DFT results

Crystal, Symmetry, Theory, States at the Fermi level [per eV per atom]
La2Ir3AuGa4, "P-4m2, tetragonal", r²SCAN, 0.69
Ba2NiAuN, P4/mmm, r²SCAN, 0.44
AuScTe2, "Amm2, orthorhombic", r²SCAN+rVV10, 0.18
Ta4GeC2P, P-6m2, r²SCAN, 0.25
YPdPtSn, "F-43m, cubic", r²SCAN, 0.44
Mg2Pd3Si2, R3m, r²SCAN, 0.40
Sc3IrO, "Pm-3m, cubic", r²SCAN, 1.01
La3Ag3Ga8, "Immm, orthorhombic", r²SCAN, 0.22
LaMgAl, "P-62m, hexagonal", r²SCAN, 0.25
Cu4Zn2Ga3, "C2/m, monoclinic", r²SCAN, 0.27
Sc2AgAl2, P4/mbm, r²SCAN, 0.69
MgAlSi, "Pnma, orthorhombic", r²SCAN, 0.24
ScMgZn, "P63/mmc, hexagonal", r²SCAN, 0.57
Ni12Ga3Al, "P4/mmm, tetragonal", r²SCAN, 0.52
Nb6FePt, Pm-3, r²SCAN, 0.70
CePtZn, "Pnma, orthorhombic", r²SCAN, 1.42